Computed values

Compound & Symmetry & Case & Method & Remark & Result & experiment \\
\hline
aqueous cleavage of the Sn-O bond of Sn(CH3)2(OH)-OSn(OH)2CH3 (a cluster model of a tin-oxo resist) by F⁻ & - & 3 additional explicit water molecules, 1 M etchant, pathway in which the metal first binds the incoming group & ωB97M-V/C-PCM//B3LYP-D4 & this method missed its lab check; includes the metal's uptake of water; the metal may hold too few waters; forms with a further bridge, which can be much lower, were left out & Gibbs energy change ΔG for forming the prereaction complex from the separated reactants at 25 °C -7.3 kJ/mol; free energy of activation for step 1 (Sn-O bond rupture with Sn-F bond formation) relative to the separate reactants at 25 °C 10.3 kJ/mol; Gibbs energy with respect to the infinitely separated reactants of the intermediate with the bond intact and a new group other than water coordinated to the metal at 25 °C -27.9 kJ/mol; ΔG$_{PC}$ relative to isolated reactants (T = 25 °C) -7.7 kJ/mol & - \\
Ir(111), with a quarter layer of O in fcc hollows (2×2) & - & surface O atom (bonded to Ir, and to Nb of the adsorbate; 0.9 Å above the adsorbate-free surface's top heavy atom) beside reacted NbCl5 (split into Cl4Nb (on Ir and O) and Cl (on Ir)), coverage 0.98 per nm² & PBEsol ΔSCF on r2SCAN+rVV10 geometries & its lab check passed, but had no case like this; other products may be lower & O 1s binding energy (referenced to the Fermi level, calibrated to one measured line) 530.11 eV & - \\
rutile stannic oxide & - & Ni$_\text{i}$, +2 charge state with 2 unpaired e⁻ & HSE06 (partly with r2SCAN force constants) + T-matrix & not checked against measurements; the defect's scattering is probably a little low; a charged defect's resonance can depend on the cell's size; leaves out scattering by the defect's spin or reorientation & ν$_{res}$, lowest resonant scattering frequency of phonons, sharp or broad, from phase shifts 3.1 THz & - \\
gaseous HfCpBr3 & - & name: tribromo(cyclopentadienyl)hafnium & binary-encounter-Bethe (BEB) theory on G0W0 levels//ωB97X-D3(BJ) & not checked against measurements & total electron-impact ionization cross section at the peak 28.6 Å²; electron energy at the peak of the ionisation cross section 65 eV & - \\
oxygen vacancy near the a-La$_{2}$O$_{3}$/a-HfO$_{2}$ interface & - & distance to interface 1 = 3.2 Å, in a-HfO$_{2}$, Hf coordination number 4 & DFT-HSE06 & one site in one model; a metastable level; the glass itself may hold the carrier; the defect moves or rebonds away from this site; not converged with the cell's size; a lower structure may be missing; this method missed its lab check & +2/+1 CTL referenced to the VBM of amorphous La$_{2}$O$_{3}$ 4.52 eV; energy from the +2/+1 transition level up to the amorphous La$_{2}$O$_{3}$ CBM 0.20 eV; +2/+1 CTL referenced to the VBM of amorphous HfO$_{2}$ 5.20 eV; energy from the +2/+1 transition level up to the amorphous HfO$_{2}$ CBM 0.35 eV & - \\
ordered In$_{0.5}$Ga$_{0.5}$As & - & knocked-on indium atom, CuAu-ordered zinc blende, PKA bonded to 4 As, 144-atom supercell, 0 K, recoil along [-0.48 -0.73 1], 14° from the nearest bond direction, impact parameter 0.6 Å to the As atom 2.5 Å ahead, single trajectory at E$_{PKA}$ = 10.9 eV & PBEsol on r2SCAN geometries & not checked against measurements & highest potential energy of any trajectory frame, referenced to the ideal crystal 7.77 eV & - \\
N vacancy decorated with 2 H atoms in the interfacial region of Al$_{2}$O$_{3}$ on Al$_{0.25}$Ga$_{0.75}$N(0001) & - & d = 1.5 Å into Al$_{0.25}$Ga$_{0.75}$N, interface 1: Ga-polar Al$_{0.25}$Ga$_{0.75}$N(0001)/Al$_{2}$O$_{3}$ & DFT-HSE06 & one site in one model; the defect moves or rebonds away from this site; not checked against measurements & binding energy (positive if bound) relative to 2 separate atoms of interstitial H 5.0 Å into the Al0.25Ga0.75N (Fermi level at the CBM of Al0.25Ga0.75N) 2.92 eV & - \\
Si-Si cleavage by F⁻(aq) in SiGe modeled as the SiF$_{3}$-Si(SiH$_{3}$)(GeH$_{3}$)$_{2}$ cluster & - & associative attack at 1 molar etchant, with 3 more water molecules included explicitly & ωB97M-V/SMD//B3LYP-D4 & this method missed its lab check & electronic energy of the product complex relative to the isolated reactants -192.8 kJ/mol & - \\
Q³ α-cristobalite SiO$_{2}$(101) surface (4.9 SiOH nm⁻²) & - & band of the antisymmetric Al-O stretch of OH bonded to Al (one mode per cell) at the reacting site before the step Al-O-H* + HfCl4 → Al-O-HfCl3* + HCl (earlier: AlMe3 monomer binds at O-H and loses Me as CH4, then H2O replaces the grafted group's Me with OH, releasing CH4 (twice)), in-plane cell area of 1.6 nm² & rev-vdW-DF2 & such values missed their lab check in r2SCAN+rVV10 & band position (harmonic approximation) 847 cm⁻¹ & - \\
cubic ZnS (F-43m) containing 1.6×10²¹ cm⁻³ substitutional Br on S sites (6.25% site fraction) & - & neutral dopants in a periodic supercell, undoped r2SCAN lattice parameters, without SOC & LAK on r2SCAN geometries & not checked against measurements & band velocity at E$_{F}$ normalised to the undoped value after correction for band folding by the dopant array 1.01; spectral weight of the unfolded band at the Fermi surface 90 %; Br contribution to the band at the Fermi level 2.4 %; projected weight of the undoped band on the atom to be replaced, at the Fermi surface 3.3 % & - \\
gas-phase dissociative electron attachment e⁻ + SeMe(OtBu) → SeMe⁻ + OtBu & - & - & B2GP-PLYP-D3(BJ)//ωB97X-D3(BJ) & not checked against measurements & thermodynamic threshold energy at 0 K 0.67 eV & - \\
ZnO (zinc(II) oxide) & - & C$_\text{O}$, defect charge +3, 1 unpaired spin, C shifted off its lattice site, akin to an interstitial-vacancy complex, no phonon scattering by electrons or holes, 1E20 defects/cc & HSE06 (partly with r2SCAN force constants) + T-matrix and Boltzmann transport & the same calculation in r2SCAN missed its lab check on dopants that give free carriers; the defect's scattering is probably a little low; leaves out scattering by the defect's spin or reorientation; rough, as an atom is too loosely held to be harmonic & average phonon-defect scattering rate at 1.5 THz 140 ns⁻¹; average phonon-defect scattering rate at 2 THz 100 ns⁻¹; average phonon-defect scattering rate at 3 THz 150 ns⁻¹; average phonon-defect scattering rate at 4 THz 140 ns⁻¹ & - \\
H$_{2}$* → 2 H* on Al-terminated Al$_{3}$Ta(110) at 15.8 Ta nm⁻² precoverage & - & in-plane cell area 1.4 nm² & optB88-vdW//rev-vdW-DF2 & the same calculation in rev-vdW-DF2 missed its lab check on clean surfaces' barriers; an adsorbed state may be short-lived; it may split as it lands & activation energy from the adsorbed reactant 0.04 eV & - \\
a Ga vacancy near the interface of pseudomorphic Al0.25Ga0.75N on GaN(0001) & - & 4.2 Å into the GaN from interface 2, the N face, (000-1), of GaN against Al0.25Ga0.75N, at a site bonded to 4 N & DFT-r2SCAN & one site in one model; the defect moves or rebonds away from this site; includes a wider rearrangement of the stack; the same calculation in HSE06 missed its lab check & (+3/0) charge transition level above the VBM of GaN 0.12 eV & - \\
H-terminated Ge(001)-(2×1) except at the reaction site & - & reaction SiH2CH3* + H* → SiH2* + CH4(g) (elimination from an adsorbed fragment; the group's CH3 leaves with the other site's H) at neighbouring atoms of two dimers in one row (Ge-SiH2CH3 and Ge-H), A = 2.56 nm² per surface cell & HSE06-D3(BJ)//r2SCAN+rVV10 & not checked against measurements; a state with two lone dangling bonds may have a lower, spin-polarized form; other bonds change too; the path's product lies well above the lowest & ΔE(ads. products), pre-desorption reaction energy 1.34 eV & - \\
Ru(0001) with 1 ML of H in fcc sites & - & C atom (in C12H33HfN4, which has no bond to the surface; bonded to 2 H, N and C; C-N 1.46 Å, C-C 1.51 Å) of reacted Hf(NEtMe)4 (turned into C12H33HfN4 (with H from the slab, with no bond to the surface)), at a coverage of 0.63/nm² & r2SCAN+rVV10 & other products may be lower & length of the C–H bond 1.10 Å; vertical distance above the highest heavy atom of the adsorbate-free surface 3.9 Å & - \\
AlMe2(OiPr) adsorbed on θ-TaN(0001), with a full layer of NH in the places of the next N & - & molecular adsorbate, areal density 1.12 nm⁻² & rev-vdW-DF2 & an idealized termination & shortest bond length between an Al atom of the adsorbate and an N atom of the surface 2.02 Å & - \\
corundum (aluminum oxide) & - & (Ca$_\text{Al}$–Ga$_\text{Al}$) defect complex, charge 0, spin 1/2, about C1 symmetry, nucleus: Al with 6 O at 1.85 to 1.97 Å, 1.87 Å from the atom with the most spin & r2SCAN on HSE06 geometries & - & e²qQ/h of ²⁷Al -1.63 MHz; spin-up minus spin-down electron count in the atom's Voronoi cell -0.005 electrons & - \\
OH-terminated amorphous HfO$_{2}$ (6.7 OH nm⁻²) & - & C atom (in C12H29N3Ta; bonded to 3 H and C; one of 7 alike) of the adsorbed product of the step O-H* + Ta(NtBu)(NEt2)3 → O-Ta(NtBu)(NEt2)2* + HNEt2, at a coverage of 0.84/nm² & r2SCAN ΔSCF on r2SCAN+rVV10 geometries & not checked against measurements; one small patch, and a learned potential made the glass; the product may have lower forms & core-level C 1s binding-energy shift (relative to C bonded to 3 H and C in gaseous Ta(NtBu)(NEt2)3, C-C 1.53 Å) -0.66 eV; initial-state part of the C 1s shift (relative to C bonded to 3 H and C in gaseous Ta(NtBu)(NEt2)3, C-C 1.53 Å) 0.08 eV; final-state (screening) part of the C 1s shift (relative to C bonded to 3 H and C in gaseous Ta(NtBu)(NEt2)3, C-C 1.53 Å) -0.74 eV & - \\
Zn on C(111) diamond fully capped with H (one per top C atom), single-adatom limit & - & - & r2SCAN+rVV10 & this method missed its lab check on barriers; a barrier under about 0.01 eV isn't resolved & lowest-barrier direction's hop activation energy 0.002 eV & - \\
amorphous Ga-Zn oxide (Ga:Zn = 1:5) & - & O atom (bonded to 1 Ga and 3 Zn; 3.86 Å from the defect) at an O vacancy holding two H (charge 0; as two H on metals; the missing O was bonded to 1 Ga and 3 Zn; nearest metals Zn at 1.6 Å, Ga at 2.0 Å, Zn at 2.2 Å, Zn at 2.3 Å and Ga at 3.3 Å) & DFT-r2SCAN & such values missed their lab check; a learned potential made the glass; the sign means little, as η is near 1 & NQCC C_Q for ¹⁷O -2.58 MHz; electric field gradient asymmetry parameter 0.91 & - \\
a 2-atom In cluster on 4H-SiC(0001), with one H on each top Si atom & - & lowest form found, unreacted with the surface & DFT-PBEsol & the same calculation in r2SCAN+rVV10 missed its lab check & energy gain per atom on clustering of isolated adatoms (positive if clustering is favorable) 0.49 eV; detachment energy of one atom to an isolated adatom 0.98 eV; mean adsorption energy per atom relative to free atoms (positive = exothermic) 0.98 eV & - \\
Pt & Fm-3m & (301) surface, unreconstructed, vicinal to (100) & LDA on rescaled PBEsol geometries & not checked against measurements & surface energy γ 2.50 J/m² & Pt (Fm-3m): mean surface energy 2.28 J/m² (at the melting point) \\
Si$_{3}$H$_{8}$* → SiH$_{3}$SiH$_{2}$* + SiH$_{3}$* on CH$_{2}$CHCH$_{2}$-precovered (1.7 nm⁻²) Ni/Si-terminated NiSi(111) & - & in-plane cell area 1.16 nm² & harmonic transition-state theory on optB88-vdW//rev-vdW-DF2 & the same calculation in rev-vdW-DF2 missed its lab check on clean surfaces' barriers; getting through the layer probably has a higher barrier; the saddle is mainly another motion than the bond's breaking & decadic logarithm of the forward rate coefficient in s⁻¹ at 200 °C 6.0; decadic logarithm of the forward rate coefficient in s⁻¹ at 300 °C 6.8; decadic logarithm of the forward rate coefficient in s⁻¹ at 400 °C 7.3; 300 °C reverse rate constant per site at unit coverages, log10(k/s⁻¹) -3.5; base-10 logarithm of the reaction probability per incident gas molecule at 300 °C, if not blocked by the layer -3.4 & - \\